First-principles data

- isolated neutral Tc–In diatomic system, for the lowest state found, signed by the polarity of the indium end: scalar-relativistic r²SCAN μ(R = 1.4 Å) -3.32 D, μ(R = 1.5 Å) -1.88 D, μ(R = 1.6 Å) -1.77 D, μ(R = 1.8 Å) -0.33 D, μ(R = 2 Å) -0.39 D, μ(R = 2.2 Å) -0.40 D
- gaseous SnCl2(thf), name: dichloro(tetrahydrofuran)tin: ωB97M-V without VV10//ωB97X-D3(BJ) permanent electric dipole moment 5.48 D
- gaseous Mg(acac)2(OH2), acac: acetylacetonato: PBE0-D3(BJ) total dipole moment 2.08 D, orbital energy of the HOMO -6.28 eV, theoretical HOMO-LUMO separation 5.38 eV, zero-point vibrational energy 659.2 kJ/mol, standard molar entropy at 298 K 619 J/(mol K), strongest IR band position (harmonic) 1661 1/cm
- isolated neutral Sn–Bi diatomic system, for the lowest state found, signed by the polarity of the bismuth end: scalar-relativistic r²SCAN μ(R = 0.9 Å) -0.90 D, μ(R = 1 Å) -0.02 D, μ(R = 1.1 Å) 0.14 D, μ(R = 1.2 Å) 0.25 D, μ(R = 1.3 Å) 0.26 D, μ(R = 1.4 Å) 0.20 D
- gaseous BaCl, name: barium monochloride: ωB97M-V without VV10//ωB97X-D3(BJ) permanent electric dipole moment 4.39 D
- gaseous CF3COMe, name: 1,1,1-trifluoroacetone: ωB97M-V without VV10//ωB97X-D3(BJ) permanent electric dipole moment 2.70 D, average static electronic dipole polarizability 6.44 Å³
- gaseous YC15H21O, the monomer of Y2(C5H4Me)4(OiPr)2, from the crystal with space group P21/c, 2 formula units per primitive cell: rev-vdW-DF2 dipole moment magnitude 0.49 D
- gaseous Zr(NMe2)4(OMe2): PBE0-D3(BJ) total dipole moment 3.17 D, orbital energy of the HOMO -5.19 eV, theoretical HOMO-LUMO separation 4.84 eV, zero-point vibrational energy 1066.9 kJ/mol, standard molar entropy at 298 K 713 J/(mol K), strongest IR band position (harmonic) 2950 1/cm
- isolated neutral Rh–Bi diatomic system, for the lowest state found, signed by the polarity of the bismuth end: scalar-relativistic r²SCAN μ(R = 0.9 Å) 2.76 D, μ(R = 1 Å) 0.98 D, μ(R = 1.1 Å) 1.11 D, μ(R = 1.2 Å) 1.98 D, μ(R = 1.3 Å) 1.09 D, μ(R = 1.4 Å) 0.80 D
- gaseous RhH(SiH3)(acac), acac: acetylacetonate: ωB97X-D3(BJ) magnitude of the dipole moment 0.45 D
- gaseous SiH3(OEt): PBE0-D3(BJ) total dipole moment 1.12 D, orbital energy of the HOMO -8.11 eV, theoretical HOMO-LUMO separation 7.93 eV, zero-point vibrational energy 250.7 kJ/mol, standard molar entropy at 298 K 325 J/(mol K), strongest IR band position (harmonic) 2196 1/cm
- gaseous MoCpH(CO)2, name: dicarbonyl(cyclopentadienyl)hydridomolybdenum: ωB97M-V without VV10//ωB97X-D3(BJ) (remark: a ground state's spin is unsure) permanent electric dipole moment 3.49 D
- gaseous TiCl3(NEtMe), name: trichloro(ethylmethylamido)titanium: ωB97M-V without VV10//ωB97X-D3(BJ) permanent electric dipole moment 4.31 D
- gaseous AlHMe, name: hydrido(methyl)aluminium: ωB97M-V without VV10//ωB97X-D3(BJ) permanent electric dipole moment 0.66 D
- gaseous W(C5H5)(CF3)(CO)3 (CF3 has SMILES F[C-](F)F), from the crystal with space group P1, 1 formula unit per primitive cell, hypothetical packing copied from the Mo analogue: rev-vdW-DF2 dipole moment magnitude 6.20 D, smallest harmonic vibrational wavenumber ν̃_min 36 1/cm, mean distance between bonded tungsten and carbon atoms 2.223 angstrom
- gaseous Mo(CH3CH(CH3)O)F5: ωB97X-D3(BJ) magnitude of the dipole moment 5.73 D
- gaseous TeBr3, name: tellurium tribromide: ωB97M-V without VV10//ωB97X-D3(BJ) permanent electric dipole moment 1.09 D
- gaseous CoF2(NH2), name: amidodifluorocobalt: ωB97M-V without VV10//ωB97X-D3(BJ) permanent electric dipole moment 3.72 D
- gaseous InCl2(OSiMe3): PBE0-D3(BJ) total dipole moment 1.59 D, orbital energy of the HOMO -8.19 eV, theoretical HOMO-LUMO separation 5.67 eV, zero-point vibrational energy 307.5 kJ/mol, standard molar entropy at 298 K 496 J/(mol K), strongest IR band position (harmonic) 937 1/cm
- gaseous SiMe3(vinyl), name: vinyltrimethylsilane: ωB97M-V without VV10//ωB97X-D3(BJ) permanent electric dipole moment 0.13 D
- gaseous P(CH3)3: PBE0-D3(BJ) dipole moment (magnitude) 1.29 D, E(HOMO) -6.33 eV, theoretical HOMO/LUMO gap, ΔE(H-L) 6.17 eV, ZPE 295.4 kJ/mol, standard molar entropy at 298 K 315 J/(mol K)
- gaseous RhFCl2, name: dichlorofluororhodium: ωB97M-V without VV10//ωB97X-D3(BJ) permanent electric dipole moment 1.56 D
- gaseous TeH(iPr), name: hydrido(isopropyl)tellurium: ωB97M-V without VV10//ωB97X-D3(BJ) permanent electric dipole moment 1.49 D
- isolated neutral H–Os diatomic system, for the lowest state found, signed by the polarity of the osmium end: scalar-relativistic r²SCAN μ(R = 0.3 Å) 0.17 D, μ(R = 0.35 Å) 0.24 D, μ(R = 0.4 Å) 0.31 D, μ(R = 0.45 Å) 0.39 D, μ(R = 0.5 Å) 0.45 D, μ(R = 0.6 Å) 0.54 D